First-principles data

Q: What does SevenNet-l3i5 (machine-learned potential) give for the lithium cadmium zinc fluoride Li₂CdZnF₆ [R3]?
A: The average volume per atom is 11.8 Å³ per atom.

Experiment gives AlN (P63mc) at ambient pressure a band gap of 6.02 eV (298 K, direct).
Task: estimate the r2SCAN meta-GGA result for wurtzite AlN [P63mc] (at 3 GPa).
Answer: theoretical min. direct gap 5.020 eV

Task: estimate the DFT (PBEsol) result for the tungsten titanium rhenium sulfide W₂TiReS₈ [P3m1] ([11-20] axis strained uniaxially by +2%).
Answer: maximum atom-resolved spin moment 0.323 Bohr magnetons

In the lab, unstrained SrHfO3 (cubic perovskite, Pm-3m) shows a band gap of 6.1 eV.
Task: estimate the HSEsol result for tetragonal SrHfO₃ (biaxially strained by -1.5% in the (001) plane).
Answer: theoretical bandgap 5.69 eV

Task: estimate the MACE-MPA-0 (machine-learned potential) result for TiSiO₄ [P-3m1] (remark: without LO-TO splitting).
Answer: highest Γ-point phonon frequency 1086 cm-1

Q: What does DFT (PBEsol) give for the Ag-Cu-Ni-Sn compound AgCu₃Ni₂Sn₂ [Pm] (biaxially strained by -1% in the (001) plane)?
A: The distance from Ni to its farthest first-shell neighbor is 2.951 Å and the strain perpendicular to the (001) plane is 1.143 %.

Task: estimate the DFT (PBEsol) result for the hafnium niobium titanium oxide Hf₂NbTiO₈ [I-42m].
Answer: average volume per atom 10.6 Å³ per atom

Q: What does WC give for Si₅C₄Ge [Imm2]?
A: The density of states N(E) averaged over approximately E_F ± 0.2 eV is 0.080 states/eV per atom.

Q: What does PET-OMAD-S (machine-learned potential) give for ScAlN2 [R-3m]?
A: The Voigt–Reuss–Hill shear modulus is 147.5 GPa, the E_Hill is 363.3 GPa, the c11 is 449.0 GPa, the c12 is 127.2 GPa, the c13 is 97.33 GPa and the c33 is 488.4 GPa.

Task: estimate the DFT (PBE) result for Rb3K3Ag2O2 [P-4m2].
Answer: c33 31.84 GPa and c44 8.18 GPa

Q: What does PET-OMat-S+D3(BJ) (machine-learned potential) give for Ga₃Al₃P₅As [P3m1]?
A: The Voigt–Reuss–Hill shear modulus is 44.99 GPa, the E_Hill is 114.1 GPa, the c11 is 147.0 GPa, the c12 is 57.77 GPa, the c13 is 37.99 GPa and the c33 is 175.2 GPa.

Q: What does DFT (PBEsol) give for CuGaAl [Fmmm]?
A: The density of states N(E) averaged over approximately E_F ± 0.2 eV is 0.325 states/eV per atom.